We ran LDA on monoclinic Y5W2S12 (space group No. 12) (remark: doubtful: it includes the strain energy of another functional's geometry) and found that its formation energy is -1.76 eV/atom.
When the (101) face of tetragonal CoNbGe2 (space group No. 129) (13.5 Å film) is calculated with LDA (remark: doubtful: it includes the strain energy of another functional's geometry), the γ_surf is 2.07 J/m^2.
We ran r²SCAN on Co_Cu (next to 4 Cu, 2 Ge and 6 Zn) in monoclinic Cu6Zn5Ge (space group No. 10) (1 in 12) (remark: doubtful: the cells may differ in a second way, such as a distortion that only some of them made, so their differences needn't come from the stated change) and found that its cell parameter a is 4.132 angstrom, its lattice parameter b is 5.808 angstrom, its c is 6.579 angstrom, its doped-site bond distance d_avg, averaged over the 12 nearest neighbours is 2.621 angstrom and its change in cell volume per atom is -1.148 %.
We ran SCAN+rVV10 on NbW8 (space group I4/mmm) and found that its DOS near E_F (about ±0.4 eV) is 0.397 states/eV per atom.
When Se_Te (next to 3 Mo) in hexagonal WMoTe4 (space group No. 187) (1 in 16) is calculated with r²SCAN+rVV10, the cell parameter a is 3.530 angstrom, the c is 14.19 angstrom, the doped-site bond distance d_avg, averaged over the 3 nearest neighbours is 2.551 angstrom and the change in cell volume per atom is -1.114 %.
When the (10-10) face of rhombohedral Pd2NiAu (space group No. 166) (4.0 Å film) is calculated with GGA-PBEsol, the DOS near E_F (about ±0.2 eV) is 1.390 states/eV per atom, the degree of spin polarisation around E_F is -57.74 % and the maximum site-projected spin moment is 0.986 μB.
We ran r²SCAN+D3(BJ) on v_Ga⁰ in monoclinic NbV2Ga2 (space group No. 12) (30-atom cell, from the pure elements) and found that its formation energy E_f is 3.25 eV.
When As_Sb (13-fold site) in rhombohedral Ti2Fe3Sb2 (space group No. 160) (1 in 8) is calculated with PBE0, the calculated widest DOS gap near the Fermi level E_F is 2.419 eV and the calculated energy separation between the highest filled and lowest empty states is 2.419 eV.
We ran LC-ωPBE on V_Al⁰ in cubic Ti6Al2O (space group No. 225) (36-atom cell) (remark: doubtful) and found that its net spin magnetization integrated over the cell is 3 μB.
We ran HSE on Pb substituting for Ga (site 1 of 3) in La2Pd3InGa4 (space group C222) (1 in 12) (remark: doubtful: it includes the strain energy of another functional's geometry) and found that its substitution energy is 0.76 eV.
We ran HSE12 on the (100) surface of Fe2Pd8Ag (space group C2/m) (19.8 Å film) (remark: doubtful: the cells may be in different spin or electronic states, so their differences needn't come from the stated change) and found that its work function Φ is 4.37 eV.
We ran AM05 on ScCuGa (space group Pnma) (remark: doubtful: it includes the strain energy of another functional's geometry) and found that its formation energy is -0.53 eV/atom.
When Bi_Cu in trigonal CuZnO2 (space group No. 156) (11.1% Bi) is calculated with r²SCAN, the DOS near E_F (about ±0.4 eV) is 0.630 states/eV per atom.
When a neutral Ru vacancy (next to 3 Al, 3 Ni, 3 Ru and 5 Ti) in Ti2Ru2NiAl (space group P3m1) (36-atom cell) is calculated with r²SCAN, the DOS near E_F (about ±0.4 eV) is 0.660 states/eV per atom.
When orthorhombic Cu4InSn2Bi (space group No. 25) is calculated with GGA-PBEsol, the formation energy is 0.00 eV/atom.
When the (010) surface of ZrTi4Mn (space group C2/m) (8.9 Å film) is calculated with GGA-PBEsol, the work function Φ is 4.15 eV.
We ran LDA on Pt_Ag in rhombohedral Ba4Ag2Ga (space group No. 166) (1 in 8) and found that its DOS near E_F (about ±0.4 eV) is 0.776 states/eV per atom.
We ran r²SCAN on BeHg3Te4 (space group I-42m) and found that its volume is 31.7 Å³/atom.
When a neutral Se vacancy in NpOSe (space group P4/nmm) (24-atom cell) is calculated with PBEsol+U, the net spin magnetization integrated over the cell is 26 μB and the maximum site-projected spin moment is 3.391 μB.
When Ga_In in orthorhombic Mg8Ag2In (space group No. 44) (1 in 4) is calculated with r²SCAN, the DOS near E_F (about ±0.4 eV) is 0.298 states/eV per atom.
We ran r²SCAN+D3(BJ)-ATM on the (11-20) face of trigonal BaMoSbO6 (space group No. 149) (8.1 Å film) and found that its γ_surf is 0.67 J/m^2.
We ran HSE on the (10-10) face of trigonal SrMgAu2Ga2 (space group No. 164) (15.4 Å film) and found that its calculated energy gap is 0.00 eV.
When tetragonal strontium orthogermanate (space group No. 139) is calculated with HSE, the calculated widest DOS gap near the Fermi level E_F is 4.612 eV and the calculated energy separation between the highest filled and lowest empty states is 4.612 eV.
We ran r²SCAN on hexagonal Hf5Si3 (space group No. 193) and found that its DOS near E_F (about ±0.4 eV) is 0.439 states/eV per atom.